Relaxed structures from a DFT study of these cases:
- an N vacancy with added 2 H near the interface of pseudomorphic Al0.25Ga0.75N on GaN(0001)
- an N vacancy near the interface of pseudomorphic Al0.25Ga0.75N on GaN(0001)

They can include metastable forms and reference structures, such as a clean host or a free molecule. Learned potentials proposed many of the starting structures, and made any amorphous part.

A periodic cell (Al20Ga140H2N159, charge -1), relaxed in r2SCAN:
321
Lattice="12.7344 0 0 0 11.0283 0 0 0 25.7721" pbc="T T T"
N 3.183 1.84 0.66
N 6.366 1.842 0.709
N 9.547 1.839 0.662
N 12.732 1.84 0.706
N 1.588 4.595 0.706
N 4.776 4.594 0.706
N 7.954 4.596 0.708
N 11.14 4.594 0.705
N 3.184 7.355 0.706
N 6.367 7.353 0.662
N 9.547 7.355 0.706
N 12.732 7.354 0.659
N 1.592 10.111 0.703
N 4.774 10.111 0.707
N 7.959 10.109 0.709
N 11.137 10.109 0.705
Ga 1.596 0.924 1.331
Ga 4.769 0.925 1.337
Ga 7.961 0.923 1.337
Ga 11.133 0.922 1.333
Ga 3.182 3.672 1.333
Ga 9.546 3.671 1.334
Ga 12.731 3.677 1.343
Ga 1.585 6.438 1.331
Ga 4.781 6.436 1.333
Ga 7.952 6.437 1.338
Ga 11.144 6.437 1.329
Ga 3.183 9.194 1.341
Ga 6.366 9.185 1.337
Ga 9.548 9.19 1.348
Ga 12.732 9.188 1.328
Ga 6.365 3.678 1.35
N 1.594 0.924 3.283
N 4.771 0.926 3.289
N 7.957 0.921 3.29
N 11.134 0.921 3.284
N 3.181 3.677 3.285
N 6.363 3.679 3.299
N 9.543 3.675 3.286
N 12.729 3.678 3.291
N 1.588 6.44 3.283
N 4.78 6.433 3.284
N 7.955 6.435 3.291
N 11.138 6.436 3.279
N 3.184 9.199 3.287
N 6.366 9.189 3.289
N 9.547 9.19 3.296
N 12.731 9.195 3.278
Ga 3.18 1.844 3.937
Ga 6.365 1.841 3.935
Ga 9.546 1.841 3.935
Ga 12.73 1.835 3.92
Ga 1.589 4.599 3.921
Ga 4.769 4.597 3.936
Ga 7.956 4.596 3.937
Ga 11.134 4.599 3.922
Ga 3.19 7.359 3.913
Ga 6.366 7.353 3.937
Ga 9.549 7.351 3.934
Ga 12.726 7.359 3.917
Ga 1.589 10.113 3.924
Ga 4.777 10.116 3.929
Ga 7.956 10.111 3.934
Ga 11.14 10.111 3.928
N 6.366 1.843 5.885
N 9.545 1.842 5.884
N 12.729 1.829 5.864
N 3.179 1.85 5.888
N 1.582 4.605 5.87
N 4.764 4.595 5.889
N 7.953 4.595 5.888
N 11.129 4.6 5.869
N 9.55 7.349 5.886
N 3.201 7.369 5.855
N 6.368 7.353 5.886
N 12.719 7.365 5.859
N 1.589 10.113 5.872
N 4.78 10.121 5.878
N 7.958 10.11 5.885
N 11.137 10.109 5.878
Ga 1.588 0.921 6.523
Ga 4.772 0.929 6.529
Ga 7.955 0.92 6.53
Ga 11.136 0.917 6.52
Ga 3.165 3.689 6.538
Ga 6.359 3.68 6.537
Ga 9.548 3.679 6.534
Ga 12.717 3.669 6.491
Ga 4.774 6.434 6.528
Ga 7.959 6.432 6.533
Ga 11.146 6.431 6.53
Ga 1.595 6.467 6.466
Ga 3.186 9.203 6.514
Ga 6.365 9.192 6.529
Ga 9.549 9.187 6.529
Ga 12.732 9.196 6.523
N 12.704 3.645 8.423
N 1.608 6.506 8.38
N 1.591 0.919 8.466
N 4.771 0.937 8.473
N 7.954 0.913 8.48
N 11.129 0.908 8.464
N 3.131 3.702 8.507
N 6.351 3.68 8.488
N 9.55 3.676 8.486
N 4.776 6.429 8.475
N 7.963 6.428 8.482
N 11.161 6.422 8.482
N 3.193 9.219 8.459
N 6.367 9.187 8.479
N 9.55 9.176 8.481
N 12.732 9.199 8.472
Ga 1.509 4.658 9.024
Ga 3.17 1.846 9.138
Ga 6.365 1.84 9.126
Ga 9.55 1.833 9.119
Ga 12.726 1.818 9.113
Ga 7.956 4.589 9.131
Ga 11.16 4.578 9.146
Ga 6.366 7.344 9.125
Ga 9.564 7.334 9.126
Ga 0.021 7.358 9.114
Ga 3.193 7.38 9.092
Ga 1.593 10.114 9.117
Ga 4.783 10.126 9.12
Ga 7.96 10.101 9.124
Ga 11.14 10.104 9.121
Ga 4.746 4.592 9.155
H 1.075 5.215 10.463
N 12.701 1.71 11.046
N 3.254 7.459 11.032
N 3.215 1.758 11.068
N 6.387 1.83 11.077
N 9.55 1.824 11.068
N 4.726 4.544 11.091
N 11.246 4.539 11.093
N 7.983 4.571 11.082
N 6.373 7.32 11.074
N 9.576 7.308 11.08
N 0.015 7.383 11.075
N 1.597 10.093 11.071
N 4.825 10.123 11.07
N 7.967 10.089 11.078
N 11.125 10.08 11.072
Ga 1.597 0.897 11.704
Ga 4.803 0.918 11.722
Ga 7.967 0.908 11.714
Ga 11.122 0.887 11.714
Ga 0.273 3.557 11.671
Ga 6.349 3.672 11.699
Ga 9.61 3.663 11.71
Ga 4.746 6.395 11.7
Ga 7.968 6.407 11.711
Ga 11.195 6.386 11.711
Ga 1.665 6.579 11.728
Ga 3.221 9.244 11.699
Ga 6.376 9.16 11.71
Ga 9.554 9.151 11.703
Ga 12.729 9.204 11.719
Ga 2.957 3.599 11.78
H 2.475 5.215 11.797
N 1.628 0.926 13.678
N 4.756 0.927 13.687
N 7.995 0.927 13.678
N 11.111 0.93 13.679
N 9.559 3.633 13.674
N 0.007 3.67 13.672
N 6.374 3.67 13.652
N 4.798 6.442 13.671
N 7.929 6.44 13.675
N 11.177 6.446 13.678
N 1.542 6.497 13.723
N 6.372 9.141 13.675
N 3.192 9.197 13.653
N 9.551 9.178 13.654
N 12.729 9.163 13.683
N 3.198 3.607 13.762
Ga 0.007 1.838 14.286
Al 3.189 1.818 14.302
Ga 6.372 1.836 14.29
Al 9.555 1.834 14.275
Ga 1.599 4.603 14.284
Ga 4.774 4.581 14.284
Ga 7.966 4.583 14.28
Ga 11.16 4.582 14.276
Al 6.363 7.337 14.268
Ga 9.553 7.338 14.284
Ga 3.187 7.357 14.297
Al 12.721 7.364 14.296
Ga 1.594 10.106 14.291
Ga 4.785 10.103 14.293
Ga 7.961 10.099 14.286
Ga 11.138 10.109 14.292
N 3.186 1.818 16.198
N 9.551 1.834 16.174
N 7.931 4.571 16.246
N 6.368 7.345 16.169
N 9.549 7.383 16.248
N 12.723 7.356 16.192
N 7.991 10.086 16.248
N 0.002 1.865 16.255
N 6.371 1.869 16.253
N 1.562 4.582 16.259
N 4.814 4.575 16.256
N 11.173 4.575 16.25
N 3.189 7.389 16.259
N 1.623 10.083 16.255
N 4.75 10.084 16.254
N 11.108 10.089 16.253
Ga 7.967 0.918 16.846
Ga 11.138 0.92 16.848
Al 0.002 3.675 16.837
Ga 3.185 3.666 16.837
Al 6.37 3.673 16.844
Ga 9.554 3.667 16.844
Ga 1.584 6.437 16.845
Ga 4.783 6.43 16.849
Ga 7.953 6.429 16.842
Al 3.186 9.187 16.849
Ga 6.37 9.174 16.846
Al 9.55 9.184 16.843
Ga 1.596 0.913 16.856
Ga 4.776 0.914 16.855
Ga 11.144 6.43 16.851
Ga 12.732 9.184 16.855
N -0.001 3.673 18.737
N 6.369 3.672 18.74
N 3.184 9.189 18.744
N 9.55 9.186 18.739
N 1.624 0.934 18.816
N 4.746 0.933 18.815
N 7.993 0.934 18.808
N 11.108 0.935 18.81
N 3.185 3.634 18.806
N 9.55 3.634 18.808
N 4.809 6.45 18.811
N 7.925 6.448 18.806
N 11.174 6.449 18.813
N 1.558 6.453 18.811
N 6.369 9.147 18.808
N -0.001 9.152 18.815
Ga -0.001 1.843 19.407
Al 3.185 1.836 19.406
Ga 6.37 1.841 19.409
Al 9.551 1.835 19.407
Ga 1.587 4.589 19.402
Ga 4.781 4.588 19.404
Ga 7.954 4.589 19.407
Ga 11.149 4.588 19.406
Al -0.001 7.35 19.407
Al 6.368 7.348 19.408
Ga 3.184 7.356 19.408
Ga 9.549 7.355 19.408
Ga 1.597 10.103 19.413
Ga 4.772 10.102 19.41
Ga 7.965 10.102 19.407
Ga 11.135 10.104 19.409
N 3.184 1.836 21.298
N 9.55 1.836 21.298
N -0.001 7.351 21.299
N 6.368 7.35 21.299
N -0.001 1.875 21.369
N 6.368 1.875 21.369
N 1.558 4.574 21.366
N 4.809 4.574 21.367
N 7.926 4.574 21.368
N 11.174 4.574 21.368
N 3.184 7.389 21.369
N 9.549 7.389 21.368
N 1.625 10.088 21.372
N 4.743 10.088 21.37
N 7.991 10.089 21.368
N 11.108 10.089 21.369
Ga 1.598 0.922 21.968
Ga 4.769 0.922 21.968
Ga 7.965 0.921 21.97
Ga 11.135 0.922 21.969
Al 0 3.675 21.968
Ga 3.183 3.668 21.966
Al 6.367 3.675 21.97
Ga 9.55 3.667 21.968
Ga 1.585 6.435 21.967
Ga 4.782 6.435 21.968
Ga 7.952 6.435 21.969
Ga 11.148 6.435 21.968
Al 3.184 9.188 21.971
Ga 6.367 9.181 21.97
Al 9.549 9.189 21.97
Ga 12.733 9.181 21.969
N 1.626 0.94 23.925
N 4.74 0.939 23.926
N 7.992 0.938 23.927
N 11.106 0.939 23.926
N 3.182 3.636 23.924
N 9.548 3.635 23.926
N 6.366 3.675 23.863
N 12.733 3.676 23.862
N 1.556 6.453 23.925
N 4.81 6.453 23.926
N 7.922 6.452 23.926
N 11.175 6.453 23.925
N 6.367 9.149 23.927
N 3.184 9.19 23.864
N 9.548 9.19 23.863
N 12.732 9.15 23.925
Al 3.183 1.838 24.536
Ga 6.366 1.843 24.53
Al 9.549 1.838 24.537
Ga 12.733 1.842 24.527
Ga 1.587 4.593 24.526
Ga 4.778 4.592 24.527
Ga 7.953 4.593 24.529
Ga 11.144 4.592 24.526
Ga 3.183 7.356 24.527
Al 6.367 7.352 24.538
Ga 9.549 7.356 24.527
Al 12.733 7.352 24.535
Ga 1.594 10.108 24.525
Ga 4.772 10.108 24.528
Ga 7.961 10.107 24.53
Ga 11.136 10.107 24.527

A periodic cell (Al20Ga140H2N159, charge +3), relaxed in r2SCAN:
321
Lattice="12.7344 0 0 0 11.0283 0 0 0 25.7721" pbc="T T T"
N 3.181 1.841 0.694
N 6.371 1.837 0.708
N 9.548 1.839 0.67
N 12.725 1.837 0.71
N 1.59 4.593 0.743
N 4.772 4.593 0.741
N 7.96 4.598 0.71
N 11.137 4.598 0.712
N 3.18 7.36 0.711
N 6.371 7.355 0.666
N 9.548 7.355 0.717
N 12.725 7.354 0.668
N 1.589 10.102 0.712
N 4.773 10.102 0.711
N 7.96 10.108 0.715
N 11.136 10.108 0.716
Ga 1.578 0.911 1.309
Ga 4.784 0.911 1.308
Ga 7.966 0.919 1.327
Ga 11.129 0.919 1.328
Ga 3.181 3.671 1.339
Ga 6.382 3.669 1.32
Ga 9.547 3.67 1.326
Ga 12.714 3.669 1.323
Ga 7.954 6.437 1.328
Ga 11.141 6.437 1.329
Ga 1.581 6.454 1.311
Ga 4.781 6.455 1.309
Ga 3.181 9.194 1.339
Ga 6.37 9.185 1.326
Ga 9.547 9.19 1.341
Ga 12.726 9.185 1.327
N 1.565 0.901 3.275
N 4.794 0.901 3.273
N 7.96 0.92 3.293
N 11.133 0.92 3.295
N 6.391 3.666 3.28
N 9.546 3.671 3.293
N 12.703 3.666 3.286
N 7.954 6.433 3.294
N 11.139 6.433 3.297
N 1.58 6.466 3.28
N 4.779 6.467 3.275
N 3.18 9.195 3.303
N 6.371 9.19 3.292
N 9.546 9.19 3.302
N 12.723 9.19 3.294
N 3.179 3.675 3.405
Ga 3.18 1.738 3.838
Ga 1.507 4.644 3.833
Ga 4.857 4.646 3.832
Ga 6.373 1.832 3.915
Ga 9.545 1.837 3.923
Ga 12.72 1.83 3.915
Ga 7.97 4.598 3.92
Ga 11.12 4.598 3.919
Ga 3.182 7.362 3.915
Ga 6.378 7.365 3.923
Ga 9.545 7.355 3.919
Ga 12.715 7.365 3.923
Ga 1.578 10.095 3.919
Ga 4.783 10.096 3.92
Ga 7.959 10.112 3.92
Ga 11.133 10.111 3.92
N 3.179 1.796 5.841
Ga 3.186 3.674 5.772
N 4.808 4.618 5.839
N 6.36 1.84 5.883
N 9.545 1.839 5.887
N 12.732 1.838 5.888
N 1.554 4.615 5.852
N 7.952 4.596 5.887
N 11.137 4.595 5.891
N 3.18 7.351 5.888
N 6.361 7.353 5.888
N 9.545 7.353 5.885
N 12.73 7.353 5.893
N 1.587 10.111 5.887
N 4.772 10.111 5.887
N 7.954 10.111 5.884
N 11.137 10.111 5.886
Ga 1.579 0.915 6.51
Ga 4.783 0.917 6.512
Ga 7.956 0.917 6.513
Ga 11.13 0.916 6.51
Ga 6.37 3.669 6.512
Ga 9.54 3.673 6.51
Ga 12.715 3.667 6.496
Ga 1.589 6.45 6.497
Ga 4.774 6.444 6.511
Ga 7.955 6.435 6.512
Ga 11.13 6.437 6.51
Ga 3.181 9.198 6.51
Ga 6.368 9.192 6.512
Ga 9.543 9.191 6.511
Ga 12.725 9.197 6.51
H 3.136 3.708 7.762
N 1.591 0.921 8.478
N 4.766 0.925 8.477
N 7.95 0.922 8.476
N 11.138 0.923 8.475
N 6.352 3.678 8.48
N 9.54 3.674 8.473
N 12.72 3.675 8.494
N 1.583 6.44 8.494
N 4.77 6.43 8.479
N 7.952 6.434 8.475
N 11.134 6.435 8.476
N 3.178 9.189 8.48
N 6.364 9.192 8.473
N 9.544 9.193 8.476
N 12.728 9.197 8.475
N 3.157 3.69 8.776
Ga 6.367 1.836 9.115
Ga 9.541 1.836 9.106
Ga 12.725 1.819 9.101
Ga 1.505 4.641 9.065
Ga 7.958 4.602 9.102
Ga 11.107 4.606 9.096
Ga 3.192 7.36 9.103
Ga 6.373 7.362 9.109
Ga 9.539 7.359 9.109
Ga 12.706 7.372 9.094
Ga 1.583 10.102 9.11
Ga 4.781 10.103 9.103
Ga 7.954 10.113 9.11
Ga 11.13 10.112 9.102
Ga 3.18 1.764 9.159
Ga 4.834 4.635 9.163
H 1.474 4.649 10.963
N 0.011 1.83 11.064
N 3.181 1.81 11.099
N 6.364 1.838 11.075
N 9.55 1.842 11.063
N 4.791 4.612 11.105
N 7.963 4.606 11.062
N 11.134 4.608 11.059
N 3.189 7.339 11.066
N 6.362 7.349 11.064
N 9.549 7.35 11.067
N 12.72 7.353 11.055
N 1.587 10.11 11.071
N 4.782 10.1 11.063
N 7.954 10.111 11.067
N 11.138 10.11 11.062
Ga 4.814 0.877 11.743
Ga 7.963 0.912 11.72
Ga 11.113 0.898 11.72
Ga 6.419 3.666 11.73
Ga 9.522 3.669 11.721
Ga 7.957 6.442 11.722
Ga 11.123 6.445 11.73
Ga 3.193 9.217 11.714
Ga 6.378 9.183 11.721
Ga 9.541 9.189 11.707
Ga 12.716 9.218 11.723
Ga 1.583 0.9 11.753
Ga 3.437 3.526 11.827
Ga 12.541 3.571 11.768
Ga 4.793 6.454 11.753
Ga 1.582 6.663 11.788
N 0.009 3.679 13.638
N 3.183 9.186 13.648
N 9.551 9.192 13.645
N 1.621 0.93 13.687
N 4.746 0.934 13.682
N 7.991 0.939 13.67
N 11.116 0.939 13.667
N 3.188 3.636 13.687
N 9.556 3.642 13.668
N 6.37 3.674 13.659
N 1.561 6.446 13.668
N 4.808 6.454 13.689
N 7.928 6.45 13.672
N 11.172 6.451 13.672
N 0 9.15 13.669
N 6.368 9.155 13.671
Ga -0.001 1.818 14.323
Al 3.183 1.808 14.319
Ga 6.376 1.833 14.318
Al 9.55 1.837 14.291
Ga 1.591 4.594 14.31
Ga 4.805 4.612 14.336
Ga 7.965 4.6 14.314
Ga 11.127 4.609 14.318
Ga 3.204 7.362 14.329
Al 6.378 7.359 14.299
Ga 9.543 7.359 14.307
Al 12.713 7.358 14.305
Ga 1.59 10.097 14.317
Ga 4.782 10.101 14.316
Ga 7.961 10.111 14.305
Ga 11.136 10.107 14.307
N 3.185 1.837 16.186
N 9.553 1.838 16.173
N 1.563 4.576 16.238
N 11.178 4.576 16.248
N 0.003 7.35 16.176
N 6.369 7.352 16.179
N 9.553 7.387 16.248
N 7.99 10.091 16.248
N 11.114 10.091 16.248
N 0.001 1.876 16.252
N 6.368 1.873 16.255
N 4.807 4.577 16.261
N 7.93 4.577 16.253
N 3.182 7.386 16.257
N 1.623 10.09 16.254
N 4.744 10.089 16.254
Ga 1.598 0.92 16.878
Ga 4.774 0.919 16.877
Ga 7.968 0.921 16.87
Ga 11.133 0.922 16.871
Al 0 3.676 16.867
Ga 3.185 3.667 16.878
Al 6.373 3.673 16.871
Ga 9.551 3.665 16.871
Ga 1.584 6.437 16.876
Ga 4.787 6.44 16.88
Ga 7.955 6.437 16.872
Ga 11.147 6.438 16.872
Al 3.184 9.192 16.872
Ga 6.371 9.183 16.872
Al 9.55 9.191 16.861
Ga 12.733 9.184 16.873
N 0.003 3.677 18.745
N 6.367 3.676 18.75
N 9.551 9.19 18.742
N 1.624 0.938 18.818
N 4.742 0.938 18.819
N 7.992 0.938 18.814
N 11.111 0.938 18.813
N 3.182 3.638 18.817
N 9.552 3.638 18.814
N 1.559 6.449 18.816
N 4.808 6.452 18.82
N 7.926 6.452 18.815
N 11.176 6.451 18.814
N 0 9.151 18.815
N 3.183 9.189 18.751
N 6.367 9.152 18.816
Ga -0.001 1.845 19.43
Al 3.184 1.837 19.429
Ga 6.369 1.844 19.43
Al 9.551 1.838 19.423
Ga 1.586 4.591 19.434
Ga 4.782 4.591 19.432
Ga 7.954 4.592 19.428
Ga 11.149 4.591 19.428
Al 0 7.351 19.426
Ga 3.184 7.358 19.432
Al 6.369 7.353 19.427
Ga 9.551 7.36 19.425
Ga 1.597 10.105 19.43
Ga 4.771 10.105 19.43
Ga 7.966 10.106 19.425
Ga 11.135 10.105 19.426
N 3.183 1.839 21.312
N 9.551 1.838 21.306
N 0.001 7.351 21.309
N 6.366 7.351 21.31
N 0 1.877 21.381
N 6.366 1.876 21.381
N 1.559 4.575 21.383
N 4.806 4.575 21.382
N 7.925 4.575 21.378
N 11.176 4.576 21.378
N 3.182 7.388 21.382
N 9.551 7.39 21.375
N 1.623 10.091 21.379
N 4.742 10.091 21.379
N 7.992 10.09 21.375
N 11.109 10.09 21.375
Ga 1.598 0.923 21.984
Ga 4.767 0.923 21.984
Ga 7.966 0.922 21.979
Ga 11.134 0.922 21.979
Al -0.001 3.677 21.986
Ga 3.183 3.668 21.988
Al 6.366 3.676 21.984
Ga 9.55 3.667 21.979
Ga 1.583 6.436 21.985
Ga 4.782 6.436 21.984
Ga 7.953 6.437 21.979
Ga 11.147 6.437 21.979
Al 3.183 9.19 21.98
Ga 6.368 9.183 21.979
Al 9.55 9.19 21.98
Ga 12.732 9.183 21.98
N 1.626 0.94 23.943
N 4.737 0.939 23.942
N 7.994 0.938 23.933
N 11.105 0.938 23.934
N 3.182 3.636 23.949
N 9.549 3.635 23.933
N 0 3.678 23.88
N 6.364 3.678 23.879
N 1.554 6.45 23.944
N 4.809 6.451 23.943
N 7.925 6.454 23.933
N 11.174 6.454 23.934
N 3.181 9.19 23.87
N 6.367 9.151 23.933
N 9.549 9.19 23.872
N 12.731 9.15 23.934
Al 3.182 1.839 24.549
Ga 6.37 1.84 24.523
Al 9.549 1.838 24.539
Ga 12.728 1.84 24.525
Ga 1.587 4.592 24.54
Ga 4.777 4.592 24.538
Ga 7.957 4.596 24.525
Ga 11.14 4.596 24.527
Ga 3.182 7.359 24.525
Al 6.37 7.354 24.536
Ga 9.549 7.358 24.531
Al 12.728 7.353 24.538
Ga 1.592 10.103 24.526
Ga 4.771 10.103 24.526
Ga 7.962 10.107 24.529
Ga 11.136 10.107 24.53

A periodic cell (Al20Ga140H2N159, charge +1), relaxed in r2SCAN:
321
Lattice="12.7344 0 0 0 11.0283 0 0 0 25.7721" pbc="T T T"
N 3.176 1.838 0.683
N 6.364 1.835 0.704
N 9.539 1.835 0.663
N 12.718 1.832 0.702
N 1.582 4.591 0.731
N 4.765 4.592 0.731
N 7.949 4.596 0.705
N 11.128 4.595 0.704
N 3.176 7.358 0.705
N 6.364 7.353 0.663
N 9.54 7.353 0.711
N 12.72 7.353 0.659
N 1.584 10.097 0.704
N 4.767 10.1 0.708
N 7.953 10.106 0.713
N 11.13 10.103 0.709
Ga 1.575 0.907 1.304
Ga 4.776 0.909 1.311
Ga 7.957 0.917 1.331
Ga 11.119 0.913 1.324
Ga 3.174 3.667 1.336
Ga 6.371 3.667 1.325
Ga 9.536 3.666 1.322
Ga 12.707 3.666 1.318
Ga 4.774 6.45 1.313
Ga 7.946 6.435 1.331
Ga 11.135 6.437 1.324
Ga 1.575 6.451 1.309
Ga 3.175 9.191 1.342
Ga 6.362 9.182 1.332
Ga 9.54 9.187 1.345
Ga 12.721 9.182 1.327
N 1.561 0.891 3.261
N 4.782 0.897 3.27
N 7.945 0.914 3.292
N 11.116 0.907 3.281
N 6.372 3.662 3.28
N 9.526 3.664 3.28
N 12.689 3.658 3.274
N 7.943 6.428 3.293
N 11.129 6.434 3.283
N 1.572 6.46 3.27
N 4.77 6.458 3.274
N 3.172 9.189 3.301
N 6.359 9.185 3.293
N 9.535 9.184 3.3
N 12.715 9.184 3.288
N 3.167 3.668 3.371
Ga 3.169 1.741 3.841
Ga 1.5 4.634 3.83
Ga 4.831 4.635 3.847
Ga 6.359 1.829 3.928
Ga 9.534 1.831 3.926
Ga 12.709 1.813 3.899
Ga 7.953 4.593 3.928
Ga 11.099 4.597 3.903
Ga 9.536 7.349 3.929
Ga 3.172 7.355 3.925
Ga 6.366 7.359 3.936
Ga 12.707 7.358 3.928
Ga 1.569 10.089 3.93
Ga 4.772 10.094 3.933
Ga 7.948 10.107 3.931
Ga 11.125 10.101 3.928
N 3.163 1.786 5.83
N 12.715 1.802 5.848
Ga 3.151 3.66 5.824
N 1.525 4.605 5.826
N 4.777 4.609 5.842
N 6.342 1.836 5.887
N 9.531 1.829 5.882
N 7.926 4.59 5.885
N 11.096 4.598 5.852
N 3.17 7.343 5.885
N 6.349 7.349 5.893
N 9.535 7.344 5.886
N 12.721 7.343 5.885
N 1.576 10.1 5.889
N 4.76 10.11 5.892
N 7.943 10.105 5.888
N 11.129 10.091 5.886
Ga 12.664 3.638 6.436
Ga 1.564 0.906 6.525
Ga 4.763 0.916 6.539
Ga 7.94 0.913 6.528
Ga 11.116 0.898 6.516
Ga 6.346 3.667 6.535
Ga 9.518 3.667 6.515
Ga 1.578 6.439 6.513
Ga 4.76 6.439 6.537
Ga 7.945 6.429 6.53
Ga 11.126 6.427 6.523
Ga 3.171 9.188 6.533
Ga 6.353 9.191 6.532
Ga 9.534 9.181 6.528
Ga 12.719 9.178 6.536
H 3.231 3.809 7.765
N 12.629 3.616 8.354
N 1.585 0.925 8.479
N 4.738 0.942 8.493
N 7.931 0.92 8.48
N 11.116 0.89 8.47
N 6.328 3.683 8.488
N 9.509 3.662 8.467
N 1.588 6.408 8.48
N 4.773 6.434 8.486
N 7.951 6.432 8.483
N 11.144 6.423 8.48
N 0 9.169 8.493
N 3.174 9.183 8.486
N 6.352 9.203 8.484
N 9.538 9.18 8.483
N 3.137 3.721 8.77
Ga 1.41 4.58 9.003
Ga 6.348 1.843 9.139
Ga 9.531 1.825 9.117
Ga 12.7 1.81 9.094
Ga 7.94 4.596 9.127
Ga 11.091 4.581 9.093
Ga 9.55 7.343 9.126
Ga 6.371 7.37 9.129
Ga 1.585 10.104 9.133
Ga 4.763 10.12 9.137
Ga 7.951 10.111 9.127
Ga 11.136 10.085 9.126
Ga 3.156 1.814 9.211
Ga 4.822 4.65 9.233
Ga 0.005 7.333 9.155
Ga 3.186 7.348 9.15
H 0.866 4.303 10.514
N 9.552 1.825 11.068
N 12.712 1.798 11.053
N 6.367 1.856 11.088
N 3.144 1.97 11.139
N 4.852 4.649 11.141
N 7.965 4.606 11.077
N 11.086 4.592 11.053
N 0.115 7.25 11.102
N 9.588 7.343 11.078
N 3.251 7.402 11.086
N 6.409 7.392 11.075
N 1.603 10.132 11.084
N 7.974 10.119 11.077
N 11.175 10.064 11.078
N 4.78 10.174 11.087
Ga 1.599 0.947 11.743
Ga 7.955 0.922 11.725
Ga 11.128 0.872 11.718
Ga 4.75 0.993 11.747
Ga 12.583 3.593 11.691
Ga 6.391 3.685 11.748
Ga 9.521 3.663 11.724
Ga 7.984 6.445 11.725
Ga 11.19 6.428 11.722
Ga 0.051 9.133 11.726
Ga 3.202 9.223 11.723
Ga 6.373 9.227 11.726
Ga 9.562 9.18 11.712
Ga 3.139 3.937 11.819
Ga 1.799 6.278 11.806
Ga 4.833 6.486 11.753
N 0.032 3.694 13.604
N 1.634 0.949 13.692
N 8.001 0.946 13.68
N 11.124 0.942 13.672
N 4.758 0.955 13.696
N 9.569 3.645 13.677
N 6.394 3.686 13.684
N 4.832 6.475 13.705
N 7.948 6.461 13.681
N 11.196 6.457 13.678
N 0.017 9.158 13.68
N 3.201 9.211 13.667
N 6.381 9.171 13.682
N 9.564 9.197 13.655
N 3.226 3.654 13.767
N 1.592 6.482 13.756
Ga 0.015 1.845 14.296
Ga 6.382 1.849 14.316
Al 9.563 1.843 14.286
Al 3.201 1.852 14.306
Ga 1.625 4.616 14.319
Ga 4.81 4.617 14.335
Ga 7.982 4.608 14.312
Ga 11.16 4.608 14.293
Al 0.021 7.363 14.297
Ga 3.214 7.38 14.333
Al 6.392 7.371 14.298
Ga 9.571 7.359 14.299
Ga 1.605 10.117 14.307
Ga 4.791 10.127 14.308
Ga 7.975 10.119 14.301
Ga 11.159 10.111 14.296
N 3.194 1.841 16.198
N 9.562 1.845 16.176
N 0.009 1.887 16.246
N 11.19 4.582 16.244
N 0.007 7.363 16.19
N 6.386 7.365 16.188
N 11.124 10.1 16.25
N 6.38 1.883 16.266
N 1.566 4.582 16.27
N 4.827 4.593 16.283
N 7.946 4.587 16.262
N 3.204 7.403 16.281
N 9.566 7.395 16.252
N 1.633 10.1 16.26
N 4.758 10.102 16.262
N 8.004 10.1 16.254
Ga 1.607 0.931 16.863
Ga 4.781 0.931 16.87
Ga 7.977 0.93 16.862
Ga 11.147 0.93 16.855
Al 0.011 3.684 16.864
Ga 3.197 3.677 16.863
Al 6.384 3.685 16.868
Ga 9.566 3.675 16.859
Ga 1.597 6.447 16.862
Ga 7.969 6.447 16.865
Ga 11.161 6.443 16.86
Ga 4.801 6.451 16.876
Ga 0.01 9.191 16.863
Al 3.196 9.204 16.867
Ga 6.38 9.194 16.864
Al 9.563 9.198 16.852
N 9.559 9.195 18.742
N 1.628 0.946 18.818
N 4.75 0.945 18.824
N 8 0.943 18.816
N 11.117 0.944 18.811
N 3.191 3.645 18.821
N 9.56 3.643 18.814
N 0.005 3.681 18.751
N 6.377 3.681 18.756
N 1.566 6.458 18.819
N 4.818 6.46 18.829
N 7.934 6.459 18.819
N 11.182 6.455 18.815
N 0.006 9.158 18.818
N 3.19 9.2 18.756
N 6.375 9.159 18.819
Ga 0.005 1.85 19.421
Al 3.189 1.845 19.419
Ga 6.375 1.85 19.422
Al 9.558 1.843 19.414
Ga 1.593 4.598 19.419
Ga 4.788 4.598 19.421
Ga 7.963 4.598 19.42
Ga 11.155 4.597 19.42
Al 0.007 7.357 19.416
Ga 3.19 7.365 19.421
Al 6.376 7.359 19.422
Ga 9.559 7.365 19.416
Ga 1.602 10.114 19.42
Ga 4.778 10.113 19.423
Ga 7.973 10.111 19.417
Ga 11.143 10.112 19.415
N 3.185 1.842 21.31
N 9.553 1.841 21.303
N 0.002 7.354 21.305
N 6.37 7.356 21.31
N 0.001 1.879 21.379
N 6.369 1.879 21.38
N 1.561 4.578 21.379
N 4.809 4.579 21.381
N 7.928 4.579 21.377
N 11.177 4.579 21.377
N 3.185 7.392 21.38
N 9.553 7.394 21.373
N 1.626 10.095 21.378
N 4.745 10.094 21.379
N 7.995 10.093 21.374
N 11.11 10.093 21.372
Ga 1.6 0.926 21.976
Ga 4.769 0.926 21.976
Ga 7.968 0.924 21.972
Ga 11.136 0.924 21.972
Al 0.001 3.68 21.977
Ga 3.185 3.672 21.977
Al 6.368 3.68 21.977
Ga 9.552 3.67 21.972
Ga 1.586 6.439 21.975
Ga 4.784 6.439 21.976
Ga 7.956 6.44 21.973
Ga 11.149 6.441 21.972
Ga 0 9.186 21.97
Al 3.185 9.193 21.973
Ga 6.37 9.187 21.974
Al 9.552 9.193 21.974
N 1.624 0.939 23.937
N 4.735 0.94 23.938
N 7.991 0.938 23.929
N 11.101 0.938 23.929
N 3.179 3.636 23.941
N 9.546 3.635 23.93
N 6.361 3.678 23.873
N 12.731 3.678 23.873
N 1.553 6.452 23.937
N 4.808 6.452 23.938
N 7.922 6.455 23.93
N 11.171 6.455 23.929
N 3.18 9.191 23.866
N 6.365 9.151 23.932
N 9.546 9.191 23.868
N 12.729 9.15 23.928
Al 3.18 1.839 24.542
Ga 6.367 1.841 24.521
Al 9.545 1.837 24.534
Ga 12.726 1.839 24.519
Ga 1.585 4.593 24.532
Ga 4.774 4.593 24.533
Ga 7.953 4.596 24.522
Ga 11.137 4.596 24.521
Ga 3.18 7.359 24.521
Al 6.367 7.354 24.535
Ga 9.546 7.358 24.527
Al 12.726 7.354 24.531
Ga 1.59 10.102 24.521
Ga 4.769 10.104 24.524
Ga 7.96 10.107 24.528
Ga 11.133 10.106 24.525
